TlAlTiSiO6 (I41/a) was studied in r2SCAN+U, where its ρ equals 4.17 g/cm³ and its energy above the convex hull of competing phases equals 59 meV atom⁻¹.

Within hybrid DFT (HSE06), Li2TiS3 (#148) is found to have a computed Eg of 1.56 eV.

Ac3Au3Sb4 (#220) was studied in DFT (r2SCAN), where its rigidity modulus equals 35 GPa and its Young's modulus (Y) equals 91 GPa.

Within r2SCAN+rVV10, LiWAs (#216) is found to have a bulk modulus B of 118 GPa.

Within DFT (r2SCAN), HfTi3Ir4Sn4 (#215) is found to have a total magnetic moment per atom of 0.28 Bohr magnetons per atom.

Within DFT (r2SCAN), RuVO4 (#13) is found to have a largest local moment of 0.36 μ_B, a magnetization of 0.00 T and a lowest energy among non-FM spin configurations, referenced to FM of -4 meV per magnetic atom.

Ta2W3Ge2Si8 (#139) was studied in r2SCAN+rVV10, where its energy above the convex hull of competing phases equals 54 meV atom⁻¹, its E_coh equals 6.21 eV/atom and its electronic DOS g(EF) equals 0.16 per eV per atom.

Within DFT (r2SCAN), Fe7Ga5Al19 (#148) is found to have a formation enthalpy of -0.15 eV/atom.

post-perovskite CaPtO3 was studied in hybrid DFT (HSE06), where its total magnetic moment per atom equals 0.00 Bohr magnetons per atom.

Within DFT-PBEsol, Ho5In3Al (#193) (wavelength: 633, thickness: 10) is found to have a CIELAB b* of 12, a CIELAB chroma C*ab of 13, a solar-weighted absorptance of a planar surface of 41 %, a daylight transmittance at a film thickness of 10 nm of 39 %, a spectral bandwidth of optical hyperbolicity of 0.00 eV and a reflectance difference between polarizations at 633 nm of 12 points.

LiAl3Sb2Te2 (#115) was studied in r2SCAN+rVV10, where its ρ equals 4.15 g/cm³, its energy above the convex hull of competing phases equals 13 meV atom⁻¹ and its E_coh equals 3.45 eV/atom.

Mg2AlN2 (#164) was studied in r2SCAN+rVV10, where its formation enthalpy equals -0.94 eV/atom.